Simulation summary

formula & system & theory & remark & width of a shear domain wall (Frenkel-Kontorova model) [nm] \\
\hline
0°-aligned MoS$_2$ bilayer undergoing interlayer slip from AbA-BcB to AbA-CaC stacking & sites lettered from the bottom, anions in capitals & LDA & the same calculation in r2SCAN+rVV10 missed its lab check & 3.51 \\
a parallel bilayer of InSe sliding from AbbA BccB to AbbA CaaC stacking & at +2% biaxial strain, sites lettered from the bottom, anions in capitals & LDA & the same calculation in r2SCAN+rVV10 missed its lab check & 3.02 \\